According to r2SCAN+rVV10, the ligand transfer F* + Sn(acac)2 → acac* + SnF(acac), which hands acac to a top Al atom (originally bonded to 2 O and 2 F) on fluorinated α-Al2O3(0001) with 10.2 F/nm² (1.37 nm² cell) (remark: the starting site has a lower form) has a product-state length of the new O-Al bond of 1.81 Å.